First-principles data

a single Cu adatom on Cu(100) with Zr in a quarter of its top layer / r²SCAN+rVV10 (remark: the adatom is metastable, as it's lower once it enters or rearranges the surface; the adatom is partly embedded, or the surface buckles under it; the added element's arrangement is assumed) / distance to the nearest Cu atom (at its lowest site) 2.31 Å / height above the clean surface's outermost atom (at its lowest site) 1.27 Å / Bader charge (at its lowest site) -0.31 e / magnitude of its Hirshfeld spin moment (at its lowest site) 0.00 μB